compound, system, theory, remark, quadrupole coupling C_Q of ⁶⁷Zn [MHz], field-gradient asymmetry η
amorphous phase of In-Ga-Zn-O with 1:2:1 cation stoichiometry, "Zn atom (neighbours O at 1.88, 1.90, 1.94 and 2.20 Å; nearest metal Ga at 2.83 Å; 3.06 Å from the defect) at interstitial H (charge +1; as a hydroxyl; nearest metals Ga at 2.4 Å, Ga at 2.8 Å, Ga at 2.8 Å, Zn at 2.8 Å and Ga at 2.9 Å)", HSE06 on r²SCAN geometries, such values missed their lab check; a learned potential made the glass; includes a lasting rearrangement of the glass, 38.2, 0.67